rutile GeO2 in P42/mnm, Cr on Ge's site, charge -1, spin 3/2, about D2h symmetry, nucleus: Ge with 6 O at 1.84 to 1.92 Å, 3.43 Å from the atom with the most spin, mean of 4 alike | HSE | nuclear quadrupole coupling constant CQ of ⁷³Ge 24.7 MHz | EFG asymmetry parameter η 0.71 | local spin population from Voronoi analysis 0.002 electrons | integrated s spin density inside the atomic PAW sphere 0.001 electrons | p-orbital spin population in the atom's PAW sphere 0.001 electrons